Simulation summary

GGA-PBEsol gives a Mg$_4$ZnGa(110) slab (#123) (11.5 Å film) a WF of 3.84 eV.
GGA-PBEsol predicts that the (100) surface of SrRuSi3 (I4mm) (8.4 Å film) has a WF of 3.68 eV.
GGA-PBEsol predicts that a LaRuIrB$_2$(100) slab (#119) (3.9 Å film) has a WF of 4.71 eV.
HSEsol predicts that a (10-10) film of Mg5Bi (about 8 Å thick ({11-20} on the underlying hexagonal axes), with Al for the outermost Mg) has a WF of 3.76 eV.
GGA-PBEsol gives a LaNiRuGe$_2$(100) slab (#119) (12.2 Å film) a WF of 3.73 eV.
HSE gives a HfTi$_4$C$_2$N$_3$(110) slab (#107) (8.6 Å film) a WF of 2.92 eV.
GGA-PBEsol gives a TiNb$_2$Mo$_3$(010) slab (#35) (4.5 Å film) a WF of 4.55 eV.
HSE gives the (101) surface of Fe8N (I4/mmm) (16.5 Å film) a WF of 4.52 eV.
GGA-PBEsol gives a TiW$_2$AgAl$_5$(010) slab (#42) (13.5 Å film) a WF of 4.49 eV.
HSE gives the (110) surface of Mn4Fe2PtNi3 (P4mm) (4.0 Å film) a WF of 3.95 eV.
HSE06+D3(BJ) gives a sheet of Ta$_2$BSe$_2$ (#166) (2 layers) (remark: doubtful) a WF of 5.32 eV.
DFT-LDA predicts that a Ba$_3$Al$_2$GeSi(010) slab (#44) (12.5 Å film) has a WF of 2.11 eV.
HSE predicts that a Ti$_2$W$_2$C$_3$(110) slab (#12) (8.7 Å film) has a WF of 3.18 eV.
HSE gives a (110) film of Ir4Zn5 (about 11 Å thick ({100} on the underlying cubic axes), with Cd for the outermost Zn) a WF of 4.77 eV.
GGA-PBEsol predicts that a (001) film of LaPd$_4$Sn$_6$ (about 10 Å thick (on the ordered crystal's own axes)) has a WF of 4.43 eV.
GGA-PBEsol predicts that a Fe$_4$Pt$_3$Ni(110) slab (#123) (7.5 Å film) has a WF of 5.02 eV.